Calculated properties

WOCl<sub>3</sub> on the Si-terminated tetragonal WSi<sub>2</sub>(112) surface at an initial O coverage of 12.1 atoms/nm², slab cell with a surface area of 1.24 nm²
functional: rev-vdW-DF2
remark: the surface itself rearranges; the layer rearranges into a higher form than its reference, and a lower one may exist; an adsorbed state may be short-lived; may include a further rebuilding of the surface
d<sub>min</sub>(W–Si), adsorbate W to surface Si: 2.50 angstrom
minimum W-W bond length between adsorbate and surface: 2.97 angstrom
d<sub>min</sub>(Cl–Si), adsorbate Cl to surface Si: 2.11 angstrom
d<sub>min</sub>(O–Si), adsorbate O to surface Si: 1.72 angstrom
d<sub>min</sub>(O–W), adsorbate O to surface W: 2.16 angstrom
maximum W–Cl bond distance in the adsorbate: 2.86 angstrom